DFT results

| Compound | Case | Functional | Remark | Result |
|---|---|---|---|---|
| alpha-quartz O₂Si | Fe in an interstitial position, spin-2 center in the +2 charge state, symmetry close to C1 | PBEsol on HSE06 geometries | - | net spin on all the Fe atoms 3.61 electrons; net spin on all the O atoms 0.37 electrons; net spin on all the Si atoms 0.02 electrons |
| HfCp2Cl2 adsorbed on Si(100)-(2×1), with one H on each dimer atom | associative (non-dissociative) adsorption at 0.85 nm⁻² | r2SCAN+rVV10 | - | deformation energy of the surface 0.01 eV; deformation energy of the adsorbate 0.02 eV; interaction energy of the deformed adsorbate and surface -0.55 eV; nonlocal dispersion term of the adsorption energy -0.46 eV |
| an isolated pair of neutral Co and Ta atoms | lowest electronic state found, relative to the separate atoms | scalar-relativistic LDA | not checked against measurements | interaction energy (0.7 Å apart) 682.6 eV; interaction energy (0.8 Å apart) 374.4 eV; interaction energy (0.9 Å apart) 211.2 eV |
| P21/c-HfO₂ | coherent with the (111) plane of the polar phase at -3% biaxial strain, in its own most stable orientation | r2SCAN+rVV10 | the monoclinic phase is strongly distorted | density 10.352 g/cm³; effective polar phonon frequency 326 cm-1 |